Computed values

compound & symmetry & case & functional & remark & result \\
\hline
hydroxylated α-cristobalite SiO$_2$(101) (single silanols, 4.9 OH/nm²) & - & band of the antisymmetric Mo-Cl stretch of Cl bonded to Mo (the lower in wavenumber of 2 such; one mode per cell) at the reacting site before the step O-MoCl4* + AlMe3 → O-MoMeCl3* + AlMe2Cl (earlier: MoCl5 binds at O-H and loses Cl as HCl), 1.6 nm² cell & rev-vdW-DF2 & not checked against measurements; less sure, as it couples to atoms that were held & integrated IR absorption intensity per cell, polarised along the surface normal 5.8 km/mol \\
Si–C bond cleavage in the SiC or SiCO cluster model SiF$_3$-CH$_2$CH$_2$SiH$_3$ by HF$_2$⁻ in aqueous solution & - & 3 further explicit waters, etchant at 1 mol/L, associative path & ωB97M-V/SMD//B3LYP-D4 & this method missed its lab check; B3LYP-D4 and ωB97M-V disagree, so the saddle may be misplaced & ΔG‡(25 °C, largest rise from reactants or any earlier minimum) 104.9 kJ mol⁻¹; common logarithm of the transition-state theory (TST) rate per bond per second in 1 molar etchant at 25 °C -5.6; decimal logarithm of the second-order Eyring rate coefficient per bond in dm³ mol⁻¹ s⁻¹ at 25 °C and infinite dilution -5.6 \\
bare monoclinic HfO$_2$($\bar{1}$11) & - & reaction TiCl4 → TiCl3* + Cl* (dissociative adsorption), 1.31 nm² cell & r2SCAN+rVV10 & charges from the smooth valence density & AIM charge of the reacting O atom in the transition structure -1.34 e; AIM charge of the reacting Hf atom in the transition structure 2.65 e; AIM charge of the reacting Ti atom in the transition structure 2.13 e; AIM charge of the reacting Cl atom in the transition structure -0.69 e \\
α-Al$_2$O$_3$ (0001) (hydroxylated, bridging OH: 15.3 nm⁻²) & - & C atom (in C2H6Ga; bonded to 3 H and Ga; one of 2 alike) of the adsorbed product of the step O-H* + GaMe3 → O-GaMe2* + CH4, coverage 0.73 per nm² & r2SCAN on r2SCAN+rVV10 geometries & the product may have lower forms & full span of initial-state C 1s XPS shifts within the set of like atoms (highest − lowest) 0.25 eV \\
Ru & P6$_3$/mmc, hexagonal & ordered substitutional alloy with Hf occupying 1/16 of the Ru sites, neutral Ru15Hf cell of symmetry P-6m2, in tension along [0001], other stresses relaxed & r2SCAN meta-GGA & run without spin, though a magnetic state lies lower at the highest stress & length of the most stretched Ru–Ru bond at 0% tensile strain 2.666 Å; length of the most stretched Ru–Ru bond at 1% tensile strain 2.683 Å; length of the most stretched Ru–Ru bond at 2.5% tensile strain 2.710 Å; length of the most stretched Ru–Ru bond at 5% tensile strain 2.758 Å; length of the most stretched Ru–Ru bond at 7.5% tensile strain 2.813 Å; length of the most stretched Ru–Ru bond at 10% tensile strain 2.921 Å \\
rutile (TiO$_2$) & - & Pd$_\text{Ti}$ center, charge +1, spin 1/2, about C1 symmetry, nucleus: O with 2 Ti at 1.93 to 1.97 Å and 1 Pd at 1.96 Å, 3.89 Å from the atom with the most spin & DD-PBE0 on HSE06 geometries & a lower, rearranged state exists & ¹⁷O A$_{iso}$ 1.00 MHz; ¹⁷O anisotropic HFCC A$_{aniso}$ (A∥ = A$_{iso}$ + 2A_aniso) -7.73 MHz; ¹⁷O nuclear quadrupole coupling e²Qq/h -6.47 MHz; net spin within the atom's Voronoi cell 0.027 electrons \\
clean Ge(001)-(2×1) surface & - & neutral S atom on Ge's site, 1.28 nm² cell & HSE06-D3(BJ)//r2SCAN+rVV10 & r2SCAN+rVV10 missed its lab check; its electronic state is in doubt; may include the trapping of the dopant's carrier & energy change on moving the atom from the ninth layer to the top layer -3.21 eV; segregation energy to the 2nd atomic layer from the 9th (negative = energetically favored) -1.67 eV; third-layer segregation energy between the dimer rows, referenced to the ninth layer, negative if favourable -0.55 eV; layer-9-to-layer-3 segregation energy, beneath-dimer-row position, negative values favour segregation -1.33 eV; layer-9-to-layer-4 segregation energy, inter-row position, negative values favour segregation -0.32 eV; sixth-layer segregation energy, referenced to the ninth layer, negative if favourable -0.22 eV \\
amorphous In-Ga oxide (In:Ga = 3:1) & - & O atom (bonded to 4 In; 3.89 Å from the defect) at an O vacancy (charge +2; the missing O was bonded to 3 In and 1 Ga; nearest metals In at 2.2 Å, Ga at 2.2 Å, In at 2.3 Å, In at 2.5 Å and In at 3.3 Å) & r2SCAN meta-GGA & such values missed their lab check; a learned potential made the glass; the structure isn't a minimum in HSE06 & nuclear quadrupole coupling constant C_Q of ¹⁷O -1.62 MHz; quadrupolar asymmetry parameter η$_Q$ 0.72 \\
clean Si$_{0.5}$Ge$_{0.5}$(001)-2×1 & - & band of the symmetric As-H stretch of AsH2 bonded to Si (one mode per cell) at the reacting site after the step AsH3(g) → AsH2* + H* (at the two atoms of one dimer (bare Si and bare Si)), 2.5 nm² cell & r2SCAN+rVV10 & not checked against measurements; the product may have lower forms & integrated IR absorption intensity per cell, polarised along the surface normal 0.0 km/mol \\
interstitial hydrogen just below the Al/Ru-terminated (110) surface of RuAl & - & the most weakly bound atom of an adsorbed layer of 10.5 H atoms/nm² (8 per cell), with the others left on the surface, most stable site 2.15 to 4.3 Å deep & rev-vdW-DF2 & this method missed its lab check on pure metals & energy relative to the adsorbed state H* 0.88 eV \\
interstitial O at the Σ11 (113)[1$\bar{1}$0] symmetric tilt grain boundary in fluorite NiSi$_2$ & - & one solute atom per 0.72 nm² & r2SCAN meta-GGA & not checked against measurements; it's nearly two separate defects in one place; the fracture surfaces are metastable; the cut leaves faces that lie above the crystal's plain ones & Rice-Wang strengthening energy per solute atom (positive = strengthening, negative = embrittling), solute in its most stable site on either fracture surface -0.39 eV; W$_{sep}$(segregated) − W$_{sep}$(clean), solute at the lowest-energy site on either fracture surface -0.09 J m⁻² \\
a-InGaO (In:Ga = 1:5) & - & Ga atom (bonded to 4 O; 3.29 Å from the defect) at an O vacancy holding one H (charge -1; as H on metal; the missing O was bonded to 1 In and 2 Ga; nearest metals Ga at 1.4 Å, Ga at 1.6 Å, In at 2.4 Å, Ga at 2.8 Å and Ga at 3.4 Å) & HSE06 on r2SCAN geometries & such values missed their lab check; a learned potential made the glass; metals trap two of the electrons, and in HSE06 such forms are almost never as stable as charge +1 & nuclear quadrupole coupling constant C_Q of ⁷¹Ga -25.3 MHz \\
tetragonal Al$_2$SbAs & P$\bar{4}$m2, tetragonal & F$_\text{As}$ center, an ordered alloy & r2SCAN+rVV10 & - & minimum F–Al interatomic distance in charge state +2 1.88 Å; displacement of F from the lattice site in charge state +2 1.10 Å; minimum F–Al interatomic distance in charge state 0 1.87 Å; displacement of F from the lattice site in charge state 0 1.36 Å \\
V_O–2F complex near the o-Hf$_{0.5}$Zr$_{0.5}$O$_2$(100)/a-SiO$_2$ interface & - & 1.9 Å into the amorphous SiO2 from interface 1 & HSE06 hybrid DFT & one site in one model; shallow levels aren't counted & stable charge across the gap of orthorhombic Hf0.5Zr0.5O2 0.00 e \\
Co substitutional for W at the C11b WSi$_2$ (211) twin boundary & - & one solute atom per 0.85 nm² & GGA-PBEsol & not checked against measurements & Rice-Wang strengthening energy per solute atom (positive = strengthening, negative = embrittling), solute in its most stable site on either fracture surface -1.53 eV \\
Se-substituted In$_2$O$_3$ (Ia-3, 6.25% of the In sublattice, dopant concentration 1.9×10²¹ cm⁻³) & - & periodic array of neutral dopants, site beside 6 O, at the undoped r2SCAN lattice, site symmetry 1, no spin-orbit coupling & HSE06 on r2SCAN geometries & this method missed its lab check; another form is close in energy, and other methods may prefer it & calculated E$_g$(doped) − E$_g$(undoped), taken between host-like band edges 0.198 eV \\
orthorhombic TiSi & Pnma, orthorhombic & Pd impurity, rich limits set by the pure elements or spontaneous vacancies, ignoring other compounds & r2SCAN meta-GGA & this method missed its lab check & Ti-rich equilibrium activation enthalpy of diffusion via V_Ti, with its most stable site as the zero of energy 8.66 eV; equilibrium E$_a$ for Ti-vacancy-assisted diffusion from the ground-state site, Si-rich 4.63 eV \\
cubic GaP & - & P$_\text{Ga}$ center, charge +1, spin 1/2, about C3v symmetry, nucleus: P with 1 P at 2.25 Å and 3 Ga at 2.39 to 2.43 Å, 3.92 Å from the atom with the most spin, mean of 3 alike & HSE06 hybrid DFT & the isotropic part lacks core polarization & ³¹P principal hyperfine coupling constant (smallest in magnitude) 29.1 MHz; ³¹P principal hyperfine coupling constant (intermediate in magnitude) 32.0 MHz; largest-magnitude principal value of the ³¹P hyperfine tensor 80.4 MHz \\
CoCp2 adsorbed on bare Pd(111) & - & coverage 0.95 per nm², intact & vdW-DF2 & partly dissociated, with a bond stretched by over 18% & length of the shortest adsorbate-to-surface Co-Pd bond 2.50 Å \\
cubic Zn$_4$SeS$_3$ & P$\bar{4}$3m, cubic & Br$_\text{S}$ center, an ordered alloy & DD-RSH-CAM & a charge may not be stable; a further charge may be stable; this method missed its lab check & highest stable defect charge state 1 e; lowest stable charge state q -1 e \\
a shorted capacitor of wurtzite Al0.67Sc0.33N (0001) between Ti-ended TiN(111) electrodes & - & 8 cation planes thick, ordered alloy with zigzag chains of the rarer cation, rock-salt TiN strained to fit the film, abrupt single-domain model, polarized from bottom to top, with one added H atom in the layer of cation plane 2 from the bottom, one per 55 Å², neutral cell, planes counted from the interface that the polarization points away from & r2SCAN+rVV10 & not checked against measurements; the electrode is strained by up to 5.6% & band shift ΔE in cation layer 1 (defective minus pristine, Fermi levels aligned) -0.13 eV; band shift ΔE in cation layer 2 (defective minus pristine, Fermi levels aligned) -0.52 eV; band shift ΔE in cation layer 3 (defective minus pristine, Fermi levels aligned) -0.34 eV; band shift ΔE in cation layer 4 (defective minus pristine, Fermi levels aligned) -0.28 eV; band shift ΔE in cation layer 5 (defective minus pristine, Fermi levels aligned) -0.22 eV; band shift ΔE in cation layer 6 (defective minus pristine, Fermi levels aligned) -0.15 eV \\
reaction WH2Cp2(g) → W(s) + 5/3 CHCCHCHCCH(g) + 8/3 H2(g) & - & - & ωB97M-V with measured sublimation enthalpies & this method missed its lab check & change in enthalpy on reaction, ΔH, at 298 K 6.37 eV \\
2H-AlN & - & Be$_\text{Al}$-Ti$_\text{Al}$ complex, charge -1, spin 1/2, about Cs symmetry, nucleus: N with 3 Al at 1.87 Å and 1 Ti at 2.14 Å, 2.14 Å from the atom with the most spin & HSE06 hybrid DFT & - & p-orbital spin population in the atom's PAW sphere 0.001 electrons \\
one Pd dopant at a first-layer Rh lattice site of the Rh(100) slab & - & - & rev-vdW-DF2 & this method missed its lab check on pure metals & substitution energy of Pd for Rh relative to bulk Pd and bulk Rh -0.29 eV; E$_{segr}$ from a like site at 3.7 Å depth to this site (negative if exothermic) -0.56 eV \\